With PBEsol ΔSCF on r²SCAN+rVV10 geometries, we obtain for a surface Hf atom (bonded to 6 O, and to S of the adsorbate; 1.3 Å below the adsorbate-free surface's top heavy atom) beside reacted MeSH (split into CH3S (on Hf) and H (on O)) on bare monoclinic-phase HfO2 (-111) substrate (adsorbate coverage of 0.76 per nm²) (remark: its lab check passed, but had no case like this; other products may be lower; less sure for a transition metal in a compound) a Hf 4f7/2 CLS relative to the substrate component of -0.11 eV.